Computed values

r²SCAN run on Zr₆MnRu₅ [Immm] finished: Zr–Mn nearest-neighbor distance = 2.78 Å, Zr–Ru nearest-neighbor distance = 2.80 Å
r²SCAN run on Ti2NbMo2 [R-3m] (remark: metallic, and in good metals electrons carry most of the heat) finished: K/μ = 3.10, vl = 5.74 km/s, vt = 2.73 km/s, average sound velocity = 3.07 km/s, Debye temperature TD = 359 K, minimum lattice thermal conductivity = 0.96 W/m-K
HSE06 run on BaYAuSe₂S [Cmcm] finished: calculated direct gap Eg^dir = 2.35 eV, calculated Eg (with SOC) = 1.93 eV, calculated min. direct gap (incl. SOC) = 2.31 eV
r²SCAN run on URuS₃ [Pnma] finished: electron effective mass m* = 5.30 mₑ
r²SCAN+U+rVV10 shifted to the HSE06 gap run on TiH₂Cl₃ [P6₃/mmc] finished: ordinary index no at 589 nm (E ⊥ c) = 1.80, refractive index n in the crystallographic c direction at λ = 589 nm = 2.02
r²SCAN run on HfZr₂Rh₄As₄ [Pm] finished: Rh–As nearest-neighbor distance = 2.43 Å, Zr–As nearest-neighbor distance = 2.68 Å, Hf–As nearest-neighbor distance = 2.80 Å
r²SCAN+rVV10 run on CsSrPuBr₆ [P3̄1c] finished: energy separation to the next valence band of the same spin = 0.00 eV, E_VBM − E_VBM(opposite spin) = 1.88 eV
r²SCAN run on LaNbPt₂Sn₂ [Pmn2₁] finished: electron m* (∥ c) = 0.57 mₑ, electron effective mass me* along the a direction = 0.92 mₑ, electron effective mass along the b axis = 5.6 mₑ
r²SCAN run on LaMgAu₄Al₂ [R3̄m] finished: interband part of Im ε(ω) at a photon energy of 3 eV = 12, interband part of Im ε(ω) at a photon energy of 5 eV = 5.3
r²SCAN run on Hf2Ni3Ga5 [Cmc21] finished: mean atomic volume = 14.7 Å3/atom
r²SCAN run on ZrTiPd [Amm2] finished: (ρλ)_max (worst transport axis) = 31.3 ×10⁻¹⁶ Ω m², spin polarization of the current = 4 %
r²SCAN+rVV10 run on RbPbVS4 [P21/m] finished: Rb-site Vzz = 1.32 ×10²¹ V/m², quadrupole asymmetry parameter for rubidium = 0.01, modulus of the rubidium nuclear quadrupole coupling e²Qq/h = 4.26 MHz, position of the highest-frequency peak in the rubidium NQR spectrum = 2.13 MHz, Pb-site Vzz = 20.6 ×10²¹ V/m², quadrupole asymmetry parameter for lead = 0.33
r²SCAN run on Sr₂Zn₂O₂TeS [P3m1] finished: energy above hull (E_hull) = 26 meV atom⁻¹, cohesive energy per atom = 4.10 eV/atom, ρ = 4.85 g/cm³, ΔEf with SOC = -1.918 eV/atom
r²SCAN run on O3-type NaCrS2 [R-3m] finished: second-order elastic constant C11 = 148 GPa, second-order elastic constant C12 = 35.3 GPa, second-order elastic constant C13 = 33.7 GPa, second-order elastic constant C33 = 100 GPa, second-order elastic constant C44 = 37.1 GPa, second-order elastic constant C14 = 11.8 GPa
HSE06 run on Sr3EuZr4O12 [Pm] finished: calculated band-gap energy = 1.96 eV
r²SCAN run on HfH₂Se [R3m] finished: K/μ = 1.49, vl = 4.89 km/s, vt = 2.91 km/s, average sound velocity = 3.22 km/s, Debye temperature TD = 419 K, minimum lattice thermal conductivity = 1.1 W/m-K
r²SCAN+rVV10 run on Cs₄Hg₃Br₁₀ [I4/mmm] finished: interband part of Im ε(ω) at a photon energy of 0.5 eV = 0.10, interband part of Im ε(ω) at a photon energy of 0.75 eV = 0.07, interband part of Im ε(ω) at a photon energy of 1 eV = 1.0, interband part of Im ε(ω) at a photon energy of 1.25 eV = 1.5, interband part of Im ε(ω) at a photon energy of 1.5 eV = 1.1, interband part of Im ε(ω) at a photon energy of 2 eV = 0.79
r²SCAN run on Ca₃Ni₂Rh₂As₄ [P3̄m1] finished: ωp = 4.23 eV, RMS Fermi velocity = 4.46 ×10⁵ m/s, ρ·λ = 14.8 ×10⁻¹⁶ Ω m², smallest principal plasma frequency = 1.03 eV, ħω_p (max) = 5.13 eV, ρλ along the most favorable axis = 10.4 ×10⁻¹⁶ Ω m²
r²SCAN run on LaMgGa2Al2 [P-3m1] finished: La-site Vzz = -2.87 ×10²¹ V/m², quadrupole asymmetry parameter for lanthanum = 0.00, modulus of the lanthanum nuclear quadrupole coupling e²Qq/h = 14.3 MHz, position of the highest-frequency peak in the lanthanum NQR spectrum = 3.06 MHz, Mg-site Vzz = -0.43 ×10²¹ V/m², quadrupole asymmetry parameter for magnesium = 0.00
r²SCAN+rVV10 run on Rb₂CrTiS₄ [Fddd] finished: net magnetization = 0.21 T
r²SCAN run on Y2Rh3Ge [R-3m] finished: G = 54.6 GPa, Young's modulus = 146 GPa, Poisson coefficient = 0.34, ρ = 8.77 g/cm³, bulk modulus B = 148 GPa, elastic anisotropy index Aᵁ = 1.2
r²SCAN+rVV10 run on Na₄Y₃ScTe₈ [R3̄m] finished: mean atomic volume = 30.5 Å3/atom
r²SCAN+rVV10 run on Ca2SI2 [R-3m] finished: energy separation ΔE to the next valence band = 0.00 eV
r²SCAN run on LaGaSnGe [Pmmm] finished: interband part of Im ε(ω) at a photon energy of 3 eV = 12, interband part of Im ε(ω) at a photon energy of 5 eV = 6.1